{"compound": "non-crystalline Al₂O₃ with 7.2 surface OH groups per square nanometer", "system": "tricarbonyl(cycloheptatriene)molybdenum adsorbed, 1.11 nm² cell", "method": "rev-vdW-DF2//r²SCAN+rVV10", "remark": "not checked against measurements; one patch of a glass that a learned potential made; the slab has a lower form", "molecular adsorption energy (negative if bound) [eV]": -1.00}
{"compound": "bare (110) face of tungsten", "system": "H2O adsorbed on a full inhibitor layer of butylphosphonic acid (bound by BuPO3H2 → PC4H10O3* + ½ H2; 5.4 per nm²), 1.48 nm² cell", "method": "r²SCAN+rVV10", "remark": "this method missed its lab check on layers' densities and losses", "molecular adsorption energy (negative if bound) [eV]": -0.33}
{"compound": "NH₂/NH-terminated amorphous Si₃N₄ (4.3 NH₂/nm², 4.3 NH/nm²)", "system": "bis(ethylcyclopentadienyl)ruthenium adsorbed on a full inhibitor layer of butanal (bound by butanal → C4H8O*; 0.9 per nm²), 1.16 nm² cell", "method": "optB88-vdW//r²SCAN+rVV10", "remark": "not checked against measurements; one patch of a glass that a learned potential made; the slab has a lower form", "molecular adsorption energy (negative if bound) [eV]": -1.29}
{"compound": "α-cristobalite SiO2(101) with 4.9 OCH3 per nm²", "system": "butanethiol adsorbed, 1.63 nm² cell", "method": "optB88-vdW//r²SCAN+rVV10", "remark": "not checked against measurements", "molecular adsorption energy (negative if bound) [eV]": -0.62}
{"compound": "bare Mo(110)", "system": "tricarbonyl(trimethylenemethane)ruthenium adsorbed on a full inhibitor layer of butanal (bound by butanal → C4H7O* + ½ H2; 5.9 per nm²), less one molecule per cell,, 1.54 nm² cell", "method": "rev-vdW-DF2//r²SCAN+rVV10", "remark": "not checked against measurements", "molecular adsorption energy (negative if bound) [eV]": -0.29}
{"compound": "dimerized Si(100)-(2×1) surface saturated with one H atom per dimer atom", "system": "tetrakis(dimethylamido)hafnium adsorbed on a full inhibitor layer of butylphosphonic acid (bound by BuPO3H2 + H* → PC4H10O3* + H2; 5.1 per nm²), 1.18 nm² cell", "method": "HSE06-D3(BJ)//r²SCAN+rVV10", "remark": "not checked against measurements", "molecular adsorption energy (negative if bound) [eV]": -0.67}
{"compound": "bare (111) face of copper", "system": "aniline adsorbed, 0.88 nm² cell", "method": "optB88-vdW//r²SCAN+rVV10", "remark": "not checked against measurements", "molecular adsorption energy (negative if bound) [eV]": -0.96}
{"compound": "bare (0001) face of ruthenium", "system": "MoCl5 adsorbed, 1.01 nm² cell", "method": "rev-vdW-DF2//r²SCAN+rVV10", "remark": "this method missed its lab check on desorption", "molecular adsorption energy (negative if bound) [eV]": -5.23}
{"compound": "non-crystalline HfO₂ with 6.7 surface OH groups per square nanometer", "system": "H2O adsorbed on a full inhibitor layer of hexamethyldisilazane (bound by SiMe3(NHSiMe3) + H* → SiC3H9* + SiC3H11N; 2.5 per nm²), 1.19 nm² cell", "method": "optB88-vdW//r²SCAN+rVV10", "remark": "r2SCAN+rVV10 missed its lab check on layers' densities and losses; one patch of a glass that a learned potential made", "molecular adsorption energy (negative if bound) [eV]": -0.95}
{"compound": "pristine TiN(100)", "system": "bis(tert-butylimido)bis(dimethylamido)molybdenum adsorbed on a full inhibitor layer of butanal (bound by butanal → C4H7O* + ½ H2; 5.6 per nm²), less one molecule per cell,, 1.78 nm² cell", "method": "r²SCAN+rVV10", "remark": "not checked against measurements", "molecular adsorption energy (negative if bound) [eV]": -0.83}
{"compound": "bare (001) face of TiSi₂ in the C54 structure (Strukturbericht notation)", "system": "HfCl4 adsorbed on a full inhibitor layer of 3-hexyne (bound by hexyne → C6H9* + H*; 2.6 per nm²), less one molecule per cell,, 1.57 nm² cell", "method": "r²SCAN+rVV10", "remark": "not checked against measurements; the slab has a lower form", "molecular adsorption energy (negative if bound) [eV]": -3.29}
{"compound": "AlN(0001), with NH2 on three in four of the top Al atoms and NH3 on the rest", "system": "tricarbonyl(trimethylenemethane)ruthenium adsorbed, 1.00 nm² cell", "method": "r²SCAN+rVV10", "remark": "not checked against measurements; the polar slab has an unscreened field", "molecular adsorption energy (negative if bound) [eV]": -0.53}